amorphous InGaZnO4 (cooled at 270 K/ps), O atom (bonded to 1 Ga and 2 Zn; to 1 Ga and 3 Zn without the defect; 1.86 Å from the defect) at interstitial H (charge +1; as a hydroxyl; nearest metals Zn at 2.2 Å, Ga at 2.4 Å, Zn at 2.6 Å, Zn at 2.7 Å and In at 2.7 Å); HSE06 on r²SCAN geometries (remark: such values missed their lab check; a learned potential made the glass); quadrupole coupling C_Q of ¹⁷O -5.26 MHz